β-hexaboron monoxide by r2SCAN → theoretical band-gap energy 2.08 eV